zeta-Nb2O5, Sr_Nb center; HSE06 (remark: the host's gap is unsure); (3+/1+) charge transition level above the VBM 1.17 eV; (3+/1+) charge transition level below the CBM 2.92 eV; (1-/3-) charge transition level above the VBM 1.88 eV; (1-/3-) charge transition level below the CBM 2.20 eV
hexagonal La2O3 (P-3m1), C_O center, total magnetic moment 1 μB for q = +3 and 2 μB for q = +2, metastable configuration at q = +2; HISS (remark: one charge is never the lowest (negative U); a lower electronic state was found; such values missed their lab check); E_em^vert (e⁻ capture, initial q = +3) 0.11 eV; Franck-Condon photoionization energy for electron release from charge +2 2.51 eV
4H-SiC (P63mc), Al on Si's site next to F on C's site, 4H polytype, charge +1, spin 1/2, on the hexagonal site of Si and the quasi-cubic site of C, about Cs symmetry, nucleus: Si with 4 C at 1.87 to 1.89 Å, 3.08 Å from the atom with the most spin; r²SCAN on HSE06 geometries (remark: this charge is never the stable one; the isotropic part lacks core polarization); isotropic hyperfine interaction with the ²⁹Si nucleus -26.9 MHz; anisotropic HF interaction constant b for ²⁹Si (defined by A∥ = a + 2b) -0.76 MHz
a-InGaO (In:Ga = 2:1), O atom (bonded to 2 In and 1 Ga; 3.98 Å from the defect) at an O vacancy holding one H (charge +1; as H on metal; the missing O was bonded to 2 In and 2 Ga; nearest metals Ga at 1.8 Å, Ga at 2.6 Å, In at 2.7 Å, Ga at 3.5 Å and Ga at 3.5 Å); HSE06 on r²SCAN geometries (remark: such values missed their lab check; a learned potential made the glass; includes a lasting rearrangement of the glass); ¹⁷O C_Q 5.33 MHz